With WC, we obtain for Al4 Ga1 In1 P6 in #21 (under uniaxial strain of -1.5% in the [010] direction) an effective mass of electrons of 0.34 mₑ.